- MgCoPd6 in P4/mmm: DFT-r2SCAN unscreened free-electron (Drude) plasma energy 5.43 eV, lowest principal unscreened plasma frequency 4.87 eV, plasmonic quality factor −ε$_{1}$/ε$_{2}$ at 633 nm 0.55, solar absorptivity of the opaque material 31 %, T$_{lum}$ (film thickness 10 nm) 23 %, width of the hyperbolic frequency range 0.00 eV
- NaHg in Cmcm: DFT-r2SCAN interband imaginary permittivity ε″ at 3 eV 12, interband imaginary permittivity ε″ at 5 eV 2.6